Simulation summary

compound & space group & functional & result & lab value \\
\hline
YFeB2O6 & R-3 & GGA-PBE & calculated direct band gap 1.06 eV & - \\
gold(I) cyanide (AuCN) & P6mm & HSE & calculated direct band gap 2.52 eV & - \\
Pb11Ba5F32 & Pm & PBE0 & calculated direct band gap 6.73 eV; ρ_calc 7.18 g/cm3; energy relative to the most stable decomposition products 22 meV atom⁻¹ & - \\
ordered Cd0.5Zn0.5Cl2 & P2/c & HSE06+D3 & calculated direct band gap 5.28 eV; ρ_calc 3.93 g/cm3 & - \\
Mo2Sc3Rb5S10 & C2/m & HSE & calculated direct band gap 2.40 eV & - \\
Zr8Mo4O15(O2)(PO4)8 & P1 & HSE & calculated direct band gap 4.72 eV; ρ_calc 3.15 g/cm3 & - \\
AlBeMn3Si4 & Fdd2 & GGA-PBE & calculated direct band gap 0.65 eV & - \\
monoclinic CaSi2O5 & - & HSE & calculated direct band gap 7.19 eV & - \\
ThRuSe3 & Pnma & HSE & calculated direct band gap 1.49 eV & - \\
CrTiF5 & C2/c & HSE & calculated direct band gap 3.36 eV & - \\
Bi2Sn3Br6 & R-3m & HSE & calculated direct band gap 0.25 eV & - \\
GaOI & Pca21 & HSE & calculated direct band gap 1.89 eV & - \\
In4BrCl3 & R3 & r2SCAN+rVV10 & calculated direct band gap 1.75 eV & - \\
PdNa2F4 & P4/mmm & HSE & calculated direct band gap 2.90 eV & - \\
CuNaS & P4/nmm & HSE & calculated direct band gap 1.60 eV; ρ_calc 3.89 g/cm3; energy relative to the most stable decomposition products 37 meV atom⁻¹ & - \\
Ba5Re3O15Cl & P63cm & HSE & calculated direct band gap 4.14 eV & - \\
Al3ZnLiP4 & P-4m2 & r2SCANh & calculated direct band gap 2.00 eV; ρ_calc 2.73 g/cm3 & - \\
VFe3Li2O8 & Amm2 & HSE & calculated direct band gap 3.29 eV; ρ_calc 4.02 g/cm3 & - \\
PaLiO3 & Immm & r²SCAN & calculated direct band gap 3.22 eV & - \\
NbSr2HO3 & Immm & r²SCAN & calculated direct band gap 0.54 eV & - \\
cesium hexafluorobismuthate (CsBiF6) & Fm-3m & HSE & calculated direct band gap 5.79 eV & - \\
barium pentafluoroaluminate (BaAlF5) & P212121 & HSE & calculated direct band gap 9.78 eV; ρ_calc 4.41 g/cm3; energy relative to the most stable decomposition products -10 meV atom⁻¹ & density = 4.53 g/cm³ (α, orthorhombic, powder) \\
RaB3O5Cl & P-421m & HSE & calculated direct band gap 5.60 eV & - \\
strontium metaborate (SrB2O4) & C2/c & r²SCAN & calculated direct band gap 5.73 eV & - \\